When Zr3Si3N8 (P31c, No. 159) is calculated with MS2, the hole effective mass m_h* harmonically averaged over directions is 1.132 m_e.
We ran GGA-PBE on SiO2 (Ima2) (remark: doubtful) and found that its hole effective mass m_h* harmonically averaged over directions is 3.643 m_e.
We ran GFN1-xTB (tight binding) on AlB3N4 (P3m1, No. 156) (+1% biaxial strain in the (11-20) plane) and found that its hole effective mass m_h* harmonically averaged over directions is 2.381 m_e, its elastic strain energy is 2.846 meV per atom and its mean in-plane stress σ_∥ (positive = tensile) is 6.195 GPa.
We ran GLLB-SC on dolomite-type MgCdC2O6 (R-3) (+1.8% shear strain between [1-100] and [0001]) (remark: doubtful) and found that its hole effective mass m_h* harmonically averaged over directions is 3.526 m_e.
We ran mBJ on MnGeO4 (Cmmm, No. 65) (remark: not the ground state) and found that its hole effective mass m_h* harmonically averaged over directions is 1.952 m_e and its largest local magnetic moment (spin contribution) is 2.578 μB.
We ran LAK on Mg4Si3GeN8 (P1) and found that its hole effective mass m_h* harmonically averaged over directions is 1.613 m_e.
When a 2D sheet of GeTe is calculated with revPBE, the hole effective mass m_h* harmonically averaged over directions is 0.141 m_e.
We ran LDA on Sn3ZnO4 (C2/m, No. 12) and found that its hole effective mass m_h* harmonically averaged over directions is 1.214 m_e.
When Y3Sc2GaN6 (P3m1, No. 156) (+1.6% biaxial strain in the (11-20) plane) is calculated with GGA-PBEsol (remark: doubtful: the gap is so narrow that the bands may be inverted), the hole effective mass m_h* harmonically averaged over directions is 0.655 m_e.
We ran r²SCAN on Sr2HfSnO6 (Fm-3m) and found that its hole effective mass m_h* harmonically averaged over directions is 1.192 m_e.
When ordered WS0.75Se1.25 (Cm, No. 8) (+0.75% biaxial strain in the (100) plane) is calculated with GFN1-xTB (tight binding), the hole effective mass m_h* harmonically averaged over directions is 0.686 m_e, the elastic strain energy is 1.349 meV per atom and the mean in-plane stress σ_∥ (positive = tensile) is 1.565 GPa.
When SnC3O8 (C2, No. 5) is calculated with GGA-PBEsol (remark: doubtful), the hole effective mass m_h* harmonically averaged over directions is 3.530 m_e.
We ran RPBE on ordered InGa0.5Al0.5O3 (R3, No. 146) (+3% biaxial strain in the (0001) plane, other dimensions held) and found that its hole effective mass m_h* harmonically averaged over directions is 2.793 m_e, its elastic strain energy is 24.73 meV per atom and its mean in-plane stress σ_∥ (positive = tensile) is 11.10 GPa.
When a 2D sheet of ZrPtS2Se2 (+4.5% uniaxial strain along a shortest lattice vector) is calculated with GFN1-xTB (tight binding), the hole effective mass m_h* harmonically averaged over directions is 1.383 m_e, the elastic strain energy is 11.80 meV per atom and the uniaxial stress (tension positive) is 2.230 N/m.
We ran GGA-PBEsol on AlInO3 (R3c, No. 161) (+1.6% biaxial strain in the (0001) plane, other dimensions held) (remark: doubtful) and found that its hole effective mass m_h* harmonically averaged over directions is 3.436 m_e.
We ran WC on YAlN2 (P3m1, No. 156) and found that its hole effective mass m_h* harmonically averaged over directions is 1.714 m_e.
When NaZnF3 (Pnma) (-1.5% biaxial strain in the (001) plane) is calculated with r²SCAN (remark: doubtful), the hole effective mass m_h* harmonically averaged over directions is 1.671 m_e.
When KNaNb2O6 (R3m) is calculated with GGA-PBEsol (remark: doubtful), the hole effective mass m_h* harmonically averaged over directions is 1.573 m_e.
We ran GGA-PBE on InGa2N3 (R3, No. 146) and found that its hole effective mass m_h* harmonically averaged over directions is 0.245 m_e.
When ordered Ga0.5Al0.5P0.875As0.125 (P3m1, No. 156) (+1% uniaxial strain along [0001]) is calculated with PBE+D3, the hole effective mass m_h* harmonically averaged over directions is 0.280 m_e.
We ran LDA on Mg4CBr4 (I4/mmm, No. 139) (remark: doubtful) and found that its hole effective mass m_h* harmonically averaged over directions is 0.351 m_e.
When a sheet of HfZrS4 (on the lattice of HfTiS4) is calculated with GGA-PBE, the hole effective mass m_h* harmonically averaged over directions is 0.248 m_e.
When ordered Cd0.625Zn0.375S0.875Se0.125 (P3m1, No. 156) is calculated with GGA-PBE, the hole effective mass m_h* harmonically averaged over directions is 0.456 m_e.
We ran GLLB-SC on PbCl2 (P42/mnm) and found that its hole effective mass m_h* harmonically averaged over directions is 1.264 m_e.